Computed values

Crystal	Symmetry	System	Method	Remark	Isotropic hyperfine interaction with the ²⁹Si nucleus [MHz]	²⁹Si anisotropic hyperfine parameter b (with A∥ = a + 2b) [MHz]
hafnon (hafnium silicate)	-	silicon-on-hafnium antisite paired with the hydrogen interstitial, charge +2, spin 1/2, about C1 symmetry, nucleus: Si with 5 O at 1.68 to 1.92 Å and 1 Si at 2.51 Å, part of the defect, 3.18 Å from the atom with the most spin	r2SCAN on HSE06 geometries	the isotropic part lacks core polarization	1.20	-0.32
diamond cubic silicon	Fd-3m	substitutional sulfur paired with substitutional tin, charge +1, spin 1/2, about C3v symmetry, nucleus: Si with 4 Si at 2.35 to 2.36 Å, 3.86 Å from the atom with the most spin, mean of 3 alike	HSE06	probably depends on the cell's size; the isotropic part lacks core polarization	-6.99	-0.54
zinc-blende silicon carbide	-	aluminum atom occupying a silicon lattice site paired with the carbon vacancy, 3C polytype, charge 0, spin 1/2, about Cs symmetry, nucleus: Si with 3 C at 1.87 to 1.90 Å, with the most spin	PBEsol on HSE06 geometries	another electronic state than HSE06's; the isotropic part lacks core polarization	-31.9	-4.96
β-silicon nitride	-	silver atom occupying a silicon lattice site, charge +1, spin 2, about Cs symmetry, nucleus: Si with 4 N at 1.71 to 1.76 Å, 1.76 Å from the atom with the most spin, the lower in axial coupling's size of 2 such	HSE06	the ground state is unsure; the isotropic part lacks core polarization	7.38	-0.20
alpha-quartz silica	P3221	sulfur atom occupying an oxygen lattice site paired with an oxygen interstitial, charge -1, spin 1/2, about C1 symmetry, nucleus: Si with 4 O at 1.64 to 1.77 Å and 1 S at 2.09 Å, 2.09 Å from the atom with the most spin	HSE06	this charge is never the stable one; the isotropic part lacks core polarization	14.1	-0.95
zinc-blende SiGe	-	tin atom occupying a germanium lattice site paired with the silicon vacancy, an ordered alloy, charge -1, spin 1/2, about Cs symmetry, nucleus: Si with 4 Ge at 2.39 to 2.41 Å, 2.41 Å from the atom with the most spin, mean of 2 alike	PBEsol on HSE06 geometries	sensitive to the k-mesh; the isotropic part lacks core polarization	-7.34	-3.83